{"formula": "monoclinic ordered W₀.₂₅Mo₀.₇₅Se₁.₅Te₀.₅", "sg": "Pm", "xc": "SevenNet-l3i5+D3(BJ) (machine-learned potential)", "bulk modulus [GPa]": 48}
{"formula": "orthorhombic PdAuSn₈", "sg": "C222", "xc": "PET-OMat-S (machine-learned potential)", "volume per atom [A^3/atom]": 25.7}